Computed values

triclinic Pt2SnHfSe8 (space group P-1), Sb_Sn defect, 1/4 substitution
functional: HISS
near-Fermi-level density of states (DOS, window half-width ≈ 0.4 eV): 0.131 states/eV per atom

YB2C2 (space group P4/mbm), neutral Y vacancy, 40-atom cell, from the pure elements
functional: SevenNet-0 (machine-learned potential)
defect formation enthalpy ΔH_f: 2.75 eV

tetragonal GaCuMg6O8 (space group P4/mmm), V_Mg^{0} defect (site 1 of 3), 32-atom simulation cell
functional: r2SCAN
avg. 1NN radial relaxation around the defect (+ outward, − inward): 0.117 Å
maximum atomic displacement in the host lattice: 0.153 Å

ScZrRuAg (space group P4mm)
functional: r2SCAN
E_form: -0.44 eV atom⁻¹

Ruddlesden–Popper Ti2Sr3O7, Co_Ti defect, 1/4 substitution
functional: r2SCAN
substitutional energy: 7.67 eV

Mg2PdSn2 (space group I41/amd), (001) surface, 19.6 Å film
functional: vdW-DF2
workfunction: 3.74 eV

tetragonal In8AgCa2 (space group P4/mmm), In_i^{0} defect, 44-atom simulation cell
functional: vdW-DF3-opt1
near-Fermi-level density of states (DOS, window half-width ≈ 0.4 eV): 0.426 states/eV per atom

(110)-oriented tetragonal In4Ti5 surface (space group I4/mmm), 21.4 Å slab
functional: r2SCAN
near-Fermi-level density of states (DOS, window half-width ≈ 0.2 eV): 0.833 states/eV per atom

monoclinic TiAl4O8 (space group C2/m)
functional: r2SCAN+rVV10
theoretical widest gap in the density of states around E_F: 2.915 eV
theoretical E_LUMO − E_HOMO: 2.915 eV

SnGe11 (space group Pm), Sb substituting for Ge (site 1 of 11), 1 in 44
functional: SevenNet-0 (machine-learned potential)
substitutional energy: 0.24 eV

monoclinic PtS2O8 (space group C2/m), Sb_Pt defect, 1/4 substitution
functional: rVV10
total magnetization of the cell: 1 Bohr magnetons
maximum local spin moment: 0.177 Bohr magnetons

rhombohedral SnLiBr3 (space group R3c)
functional: GW (G₀W₀@r2SCAN)
theoretical widest gap in the density of states around E_F: 4.693 eV
theoretical E_LUMO − E_HOMO: 4.693 eV

(100)-oriented tetragonal PdSc3O surface (space group I4/mcm), 6.0 Å slab
functional: r2SCAN
workfunction: 2.78 eV

Zr5TiN6 (space group P-3m1), neutral N interstitial, 36-atom cell, from the pure elements
functional: mBEEF
remark: doubtful: it includes the strain energy of another functional's geometry
defect formation enthalpy ΔH_f: 2.82 eV

rhombohedral InZnAsSe (space group R3m)
functional: r2SCAN
average volume per atom: 25.8 Å³/atom

hexagonal SnPdZr (space group P63/mmc)
functional: PBEsol
lowest q = 0 optical phonon frequency ν_opt (minus sign if imaginary): -41.62 cm^-1

RhTeBr, O_Br defect in a sheet, 1/12 substitution
functional: r2SCAN+D3(BJ)
substitutional energy: 1.19 eV

(110)-oriented cubic ZnAu2Sc surface (space group Fm-3m), 4.6 Å slab
functional: r2SCAN
average nearest-neighbor distance: 2.737 Å
height difference between the highest and lowest nuclei in the film: 2.592 Å
minimum interatomic distance: 2.719 Å

orthorhombic Cd2MgSTe2 (space group Imm2)
functional: r2SCAN
theoretical minimum direct band gap: 1.567 eV

cubic Ir4YCa (space group F-43m), Sr_Y defect, 1/4 substitution
functional: PBEsol
near-Fermi-level density of states (DOS, window half-width ≈ 0.4 eV): 0.793 states/eV per atom

rhombohedral Mn6Nb7 (space group R-3m)
functional: r2SCAN
near-Fermi-level density of states (DOS, window half-width ≈ 0.4 eV): 0.822 states/eV per atom
near-E_F spin polarization: 3.99 %
maximum local spin moment: 2.514 Bohr magnetons

tetragonal AuTa6Sb (space group P-4m2)
functional: AM05
near-Fermi-level density of states (DOS, window half-width ≈ 0.4 eV): 0.935 states/eV per atom

monoclinic Sn4ZrHfBa2O14 (space group C2)
functional: r2SCAN
CBM effective mass: 0.43 m_e

La3ZnN (space group R-3c)
functional: SCAN+rVV10
remark: doubtful: it includes the strain energy of another functional's geometry
E_form: -0.85 eV atom⁻¹